With MACE-MPA-0+D3(BJ) (machine-learned potential), we obtain for an arsenic-on-selenium substitution in ordered WS1.5Se0.5 (space group P-3m1, #164) (1 in 6) a substitutional energy of 1.09 eV.

With DFT-PBE, we obtain for ordered Si0.5Sn0.5 (space group Pmm2, #25) an E_f of 0.16 eV/atom.